Simulation summary

When PdAu7In4 in P-1 is calculated with r2SCAN, the D(E$_{F}$) with spin-orbit interaction is 0.33 per eV per atom.
We ran r2SCAN+U on Cs2NpBr2Cl4 in I4/mmm and found that its average Bader volume of Cs is 40.0 Å3, its average Bader volume of Np is 18.4 Å3, its average Bader volume of Br is 40.5 Å3 and its average Bader volume of Cl is 35.2 Å3.